[r2SCAN] Ca13Ir2 (P-1), 193Ir Mössbauer spectrum: quadrupole splitting (Ir) = 0.29 mm/s, field gradient Vzz (Ir) = 1.68 ×10²¹ V/m², field gradient's asymmetry (Ir) = 0.80
[r2SCAN+rVV10] IrNb3S8 (C2/c), 193Ir Mössbauer spectrum: quadrupole splitting (Ir) = -0.77 mm/s, field gradient Vzz (Ir) = -4.97 ×10²¹ V/m², field gradient's asymmetry (Ir) = 0.20
[r2SCAN] orthorhombic IrGe2 (No. 58), 193Ir Mössbauer resonance: quadrupole splitting (Ir) = -2.36 mm/s, field gradient Vzz (Ir) = -14.1 ×10²¹ V/m², field gradient's asymmetry (Ir) = 0.72
[r2SCAN+rVV10] monoclinic AuIrTe4 (No. 10), 197Au Mössbauer resonance: quadrupole splitting (Au) = 2.84 mm/s, field gradient Vzz (Au) = 26.5 ×10²¹ V/m², field gradient's asymmetry (Au) = 0.26
[r2SCAN] rhombohedral IrPt2Au (No. 166), 193Ir Mössbauer resonance: quadrupole splitting (Ir) = 0.25 mm/s, field gradient Vzz (Ir) = 1.65 ×10²¹ V/m², field gradient's asymmetry (Ir) = 0.00
[r2SCAN] orthorhombic BaLaAuSi3 (No. 69), 197Au Mössbauer resonance: quadrupole splitting (Au) = 4.22 mm/s, field gradient Vzz (Au) = 39.7 ×10²¹ V/m², field gradient's asymmetry (Au) = 0.15
[r2SCAN] rhombohedral Mg2Ir3Si (No. 166), 193Ir Mössbauer resonance: quadrupole splitting (Ir) = -4.61 mm/s, field gradient Vzz (Ir) = -29.9 ×10²¹ V/m², field gradient's asymmetry (Ir) = 0.03
[r2SCAN] rhombohedral Sc2IrZn16 (No. 160), 193Ir Mössbauer resonance: quadrupole splitting (Ir) = -0.18 mm/s, field gradient Vzz (Ir) = -1.20 ×10²¹ V/m², field gradient's asymmetry (Ir) = 0.00
[r2SCAN+rVV10] monoclinic Sr3Ir2Sb4 (No. 12), 193Ir Mössbauer resonance: quadrupole splitting (Ir) = -0.88 mm/s, field gradient Vzz (Ir) = -5.17 ×10²¹ V/m², field gradient's asymmetry (Ir) = 0.84
[r2SCAN+rVV10] Y6IrSb2 (P-62m), 193Ir Mössbauer spectrum: quadrupole splitting (Ir) = 3.44 mm/s, field gradient Vzz (Ir) = 22.3 ×10²¹ V/m², field gradient's asymmetry (Ir) = 0.00
[r2SCAN] Sc3IrZn2 (Cmmm), 193Ir Mössbauer spectrum: quadrupole splitting (Ir) = 1.21 mm/s, field gradient Vzz (Ir) = 7.16 ×10²¹ V/m², field gradient's asymmetry (Ir) = 0.77
[r2SCAN] tetragonal Ca2AuIn8 (No. 123), 197Au Mössbauer resonance: quadrupole splitting (Au) = 0.16 mm/s, field gradient Vzz (Au) = 1.52 ×10²¹ V/m², field gradient's asymmetry (Au) = 0.00
[r2SCAN] monoclinic Na4AgAuAs2 (No. 12), 197Au Mössbauer resonance: quadrupole splitting (Au) = -5.21 mm/s, field gradient Vzz (Au) = -47.9 ×10²¹ V/m², field gradient's asymmetry (Au) = 0.40
[r2SCAN+rVV10] trigonal KNaIrBr6 (No. 149), 193Ir Mössbauer resonance: quadrupole splitting (Ir) = 2.70 mm/s, field gradient Vzz (Ir) = 17.5 ×10²¹ V/m², field gradient's asymmetry (Ir) = 0.00
[r2SCAN] Ca8Au2Sn (C2/m), 197Au Mössbauer spectrum: quadrupole splitting (Au) = 0.89 mm/s, field gradient Vzz (Au) = 7.94 ×10²¹ V/m², field gradient's asymmetry (Au) = 0.58
[r2SCAN] monoclinic Sc6AuAl3 (No. 11), 197Au Mössbauer resonance: quadrupole splitting (Au) = -1.79 mm/s, field gradient Vzz (Au) = -15.3 ×10²¹ V/m², field gradient's asymmetry (Au) = 0.81